Computed values

Compound; Symmetry; System; Method; Remark; Result
SiO2/Si3N4; -; "Si atom (bonded to 3 N at 1.76 to 1.82 Å and 1 Si at 2.38 Å; 1.6 Å from the defect's centre; 6.0 Å into the amorphous Si3N4 from the interface) at an N vacancy (charge -1; 4.6 Å into the amorphous Si3N4 from the interface) in a stack"; HSE06 hybrid DFT; one small model of the interface; intrinsic-atomic-orbital (IAO) charge of Si (ground state) 1.05 e
amorphous InGaZnO4 of low density (5.24 g/cm³); -; "O atom (bonded to 2 In and 1 Ga; 2.86 Å from the defect) at an O vacancy holding two H (charge +2; as one H on metal and a hydroxyl; the missing O was bonded to 2 Ga and 1 Zn; nearest metals Ga at 1.9 Å, Ga at 1.9 Å, Zn at 2.6 Å, In at 3.6 Å and Ga at 3.8 Å)"; HSE06 on r2SCAN geometries; "such values missed their lab check; a learned potential made the glass"; quadrupole coupling C_Q of ¹⁷O 4.65 MHz
polar Pca2₁ phase of Hf0.5Zr0.5O2 with 6.25 cat.% Mg and compensating vacancies on 3.12% of O sites; -; film orientation (111), biaxial strain 0%, alloy model: one Hf15Zr15Mg2O62 SQS, domain state: single, tensor axes: 1 = long axis, 3 = P direction from the fluorite reference; DFT (PBEsol); not checked against measurements; piezoelectric constant d33,f of a clamped film (along its normal) -0.60 pm/V
an isolated pair of neutral Na and Pd atoms; -; lowest electronic state found, relative to the separate atoms; scalar-relativistic CCSD(T); not checked against measurements; "interaction energy (1.2 Å apart) 33.96 eV; interaction energy (1.3 Å apart) 21.26 eV; interaction energy (1.4 Å apart) 13.33 eV; interaction energy (1.5 Å apart) 8.366 eV; interaction energy (1.6 Å apart) 5.147 eV; interaction energy (1.8 Å apart) 1.714 eV"
HfSiO4; I41/amd; Y on Hf's site next to interstitial H, charge 0, C1 symmetry, local vibrational mode: the highest of 4, mainly a stretch of O-H; HSE06 at r2SCAN's lattice; rough, as the stretch pulls hard on its neighbours; harmonic wavenumber 3352 cm-1
SiO2 on InGaZnO4 (both amorphous, model 2); -; "O atom (bonded to 1 Si at 1.62 Å and 2 In at 2.25 to 2.32 Å; 4.1 Å from the defect's centre; 0.5 Å into the amorphous InGaZnO4 from the interface) at an O vacancy with added H (charge +1; 2.8 Å into the amorphous SiO2 from the interface) in a stack"; r2SCAN ΔSCF on HSE06 geometries; "atoms' shifts narrowly missed their lab check; one small model of the interface; atoms move off their sites"; core-level O 1s binding-energy shift (relative to the same atom without the defect) 0.21 eV
La atom dissolved interstitially in amorphous SiOCN with 11% H content; -; net charge +1, mean of per-cell minimum-energy sites; r2SCAN meta-GGA; the glass is a bond-switching model; "Bader charge of La 2.23 e; net spin moment 0 μB"
cuprite Cu2O; -; In_i diffusion, path: the lowest for long-range travel, charge +1; DFT (PBEsol); not checked against measurements; migration barrier 0.26 eV